Measurements on BaSe (Fm-3m) find a bulk modulus of 39.6 GPa (298 K, isothermal). PET-OMat-S+D3(BJ) (machine-learned potential) predicts that rock-salt BaSe (space group No. 225) has an incompressibility of 38 GPa.

GGA-PBEsol gives YF3 (space group No. 221) an incompressibility of 78 GPa.

In experiments on AlSb (F-43m), the bulk modulus is 58 GPa (zincblende). PET-MAD-S 1.6+D3(BJ) (machine-learned potential) gives zinc-blende AlSb an incompressibility of 52 GPa.

EAM (force field) gives FeCu (space group No. 123) (remark: doubtful: it relaxed to a cell whose proportions differ from the given one's by over 8%) an incompressibility of 124 GPa.

PET-OMat-S+D3(BJ) (machine-learned potential) gives Sb2STe2 (space group No. 160) an incompressibility of 17 GPa.

GGA-PBEsol predicts that WP (space group I41md) (on the lattice of TaP) has an incompressibility of 182 GPa.

PET-OMAD-S (machine-learned potential) predicts that Al2B3N4P (space group No. 8) has an incompressibility of 219 GPa.

As measured, GaSb (F-43m) has a bulk modulus of 56.3 GPa (zincblende). GGA-PBE gives zinc-blende GaSb (space group F-43m) an incompressibility of 44 GPa.

PET-MAD-S 1.6 (machine-learned potential) gives Zr4CdGeC2 (space group No. 187) an incompressibility of 118 GPa.

As measured, MgF2 (P42/mnm) has a bulk modulus of 101.9 GPa (adiabatic). PBEsol+D3(BJ) gives fluorite-type MgF2 an incompressibility of 97 GPa.

rigid-ion Morse (force field) gives ScAl3O6 (space group R3) an incompressibility of 249 GPa.

PET-OMat-S (machine-learned potential) gives Fe5Mn4Pt (space group No. 123) an incompressibility of 171 GPa.

MACE-MPA-0 (machine-learned potential) gives TiTaRu2 (space group No. 123) an incompressibility of 225 GPa.

Stillinger-Weber (force field) gives ordered Hg0.4Zn0.6S0.8Se0.2 (space group No. 160) an incompressibility of 80 GPa.

SevenNet-0 (machine-learned potential) predicts that EuScMn4P4 (space group No. 10) has an incompressibility of 91 GPa.

PBE+D3(BJ) predicts that ZrSnS4 (space group No. 164) has an incompressibility of 38 GPa.

GFN1-xTB (tight binding) predicts that HfGeSi4N8 (space group F-43m) has an incompressibility of 193 GPa.

PET-MAD-S 1.6 (machine-learned potential) predicts that InGaAlP3 (space group No. 156) has an incompressibility of 74 GPa.

PET-OMat-S (machine-learned potential) predicts that HfMn5O6 (space group No. 174) (remark: not the ground state) has an incompressibility of 122 GPa.

MACE-MPA-0 (machine-learned potential) predicts that CdHgSSe (space group P3m1) has an incompressibility of 43 GPa.

SevenNet-l3i5 (machine-learned potential) gives ordered Mg0.5Zn0.5GeO3 (space group No. 146) (on the lattice of MgZnSn2O6) an incompressibility of 50 GPa.

MACE-MPA-0 (machine-learned potential) gives Hf2TiCN2 (space group No. 107) an incompressibility of 281 GPa.

PET-OMat-S (machine-learned potential) gives Ga5AlAs6 (space group No. 146) an incompressibility of 60 GPa.

When C (diamond, Fd-3m) is measured, the bulk modulus is 446 GPa. AM05 predicts that lonsdaleite (C) has an incompressibility of 450 GPa.